Computed values

| Formula | Space group | System | Method | Remark | Electron effective mass m* [mₑ] |
|---|---|---|---|---|---|
| SnZn5S6 | P3m1 | - | PBE+D3 | - | 0.89 |
| wurtzite-derived ZnSiN2 | - | - | DFT (PBEsol) | - | 0.33 |
| ordered Si0.5Ge2.5N4 | Pm | (010) biaxial strain, ε = +0.75% | DFT (r2SCAN) | - | 0.28 |
| KGeI3 | Pm-3m | - | WC | - | 0.08 |
| Sr3Bi2O8 | R-3m | at the lattice parameters of Sr3V2O8 | DFT (PBE) | - | 0.23 |
| NaLaZr2O6 | P4/mmm | - | DFT (r2SCAN) | doubtful | 0.62 |
| Ga3PAs2 | P3m1 | - | DFT-LDA | - | 0.04 |
| YSc2In2N5 | Cmcm | - | r2SCAN+rVV10 | - | 0.41 |